Computed values

the Boltzmann equation for a metal (r2SCAN, scaled by Ziman's formula, with PBEsol's spin-orbit correction) gives tetragonal TaMo2 intermetallic in No. 139 (spin-orbit: if heavy) a phonon-limited resistivity at 77 K by Ziman's formula in r2SCAN, with any correction for spin-orbit coupling of 0.52 μΩ cm.